HSE06 on r²SCAN geometries gives an O atom (bonded to 1 In and 2 Ga; 3.68 Å from the defect) at an O vacancy (charge +2; the missing O was bonded to 2 In and 1 Ga; nearest metals In at 2.3 Å, Ga at 2.7 Å, In at 2.8 Å, Ga at 3.1 Å and Ga at 3.3 Å) in amorphous In-Ga-Zn oxide (In:Ga:Zn = 1:4:1) (remark: such values missed their lab check; a learned potential made the glass) an electric quadrupole coupling constant C_Q of the O-17 nucleus of 5.08 MHz.
r²SCAN ΔSCF on r²SCAN+rVV10 geometries predicts that a C atom (in C5HF6O2, which has no bond to the surface; bonded to 3 F and C; one of 2 alike) of reacted hexafluoroacetylacetone (enol) (split into C5HF6O2 (with no bond to the surface) and H (on O)) on GaN(0001), with OH on three in four of the top Ga atoms and H2O on the rest (coverage 0.95 per nm²) (remark: not checked against measurements; the slab has an unscreened polarization field; the surface is metastable, as it has a lower form; other products may be lower) has a carbon 1s core-level shift relative to C bonded to 3 F and C in hexafluoroacetylacetone vapour, averaged over 2 such atoms of -1.91 eV, an initial-state part of the C 1s shift (relative to C bonded to 3 F and C in gaseous Hhfac, a mean over 2 such atoms) of -0.88 eV and a final-state (screening) part of the C 1s shift (relative to C bonded to 3 F and C in gaseous Hhfac, a mean over 2 such atoms) of -1.03 eV.